| crystal | space group | system | method | directionally averaged hole effective mass (harmonic mean) [mₑ] | E(ε) − E(0) [meV atom⁻¹] | mean in-plane stress (negative in compression) [GPa] |
|---|---|---|---|---|---|---|
| Ge1 Si2 | #164 | +2% biaxial strain in the (0001) plane, other dimensions held | r²SCAN | 0.204 | 11.55 | 4.192 |